First-principles data

With r²SCAN+rVV10 with HSE06 band edges, we obtain for cobalt aluminide (100) (Pm-3m) on lanthanum phosphide (100) (Fm-3m) (remark: this method failed a lab check: a barrier's change between two metals on one substrate) a barrier height Φ_Bn of -0.336 eV and a barrier height Φ_Bp of 0.410 eV. Calculations on V5CuB6 [Pmmn, No. 59] with r2SCAN meta-GGA yield a formation energy from the elements of -0.77 eV/atom.